We ran HSE06 on r²SCAN geometries on Ga1 N1 (space group P63mc, No. 186) (wurtzite structure, in tension along [0001], other stresses relaxed) (remark: the same calculation in r2SCAN missed its lab check) and found that its ideal tensile strength estimated at the r2SCAN peak strain is 34.8 GPa.
We ran RPBE on interstitial B at the Σ7 (321)[-111] symmetric tilt grain boundary in bcc W (one B atom per 0.38 nm² of boundary, pulled along its normal at 0 K with the lateral lattice held, 60-site bicrystal 5.5 Å across at its narrowest with boundaries 13 Å apart) (remark: not checked against measurements; usually a few % past an instability) and found that its ideal tensile strength σ_max (peak normal stress) is 33.8 GPa.
When In1 P1 (space group F-43m, No. 216) (under a constant hydrostatic pressure of 4 GPa, in tension along [100], other stresses relaxed, stress and strain counted from the hydrostatic state) is calculated with RPBE (remark: not checked against measurements; in r2SCAN an instability sets in before the peak), the theoretical tensile strength, taken at the first true-stress peak is 18.7 GPa and the engineering strain at the peak of the tensile stress–strain curve is 32.5 %.